Calculations on O_i (q = 0) in ordered Sn0.25Si0.75O2 in Cmmm, no. 65 (24-atom cell, from the pure elements) with TPSS (remark: doubtful: it includes the strain energy of another functional's geometry) yield a defect formation enthalpy ΔHf of 3.0 eV.